Computed values

r2SCAN ΔSCF gives C on O's site next to Ti on Hf's site in HfZrO4 (Pc) (polar orthorhombic phase, Hf and Zr in alternate (001) planes, charge -2, on the O site with 2 Hf at 2.12 to 2.24 Å and 2 Zr at 2.15 to 2.26 Å, atom: Ti with 1 C at 1.88 Å and 6 O at 2.03 to 2.40 Å, part of the defect) (remark: such values missed their lab check, which had only other elements) a Ti 2p core-level binding energy shift relative to substitutional Ti on the Hf site in charge state 0 of -2.22 eV, an initial-state component of the Ti 2p XPS chemical shift, referenced to titanium substituting for hafnium in the 0 charge state of -1.98 eV and a final-state contribution to the Ti 2p core-level shift relative to Ti on the Hf site in charge state 0 of -0.24 eV.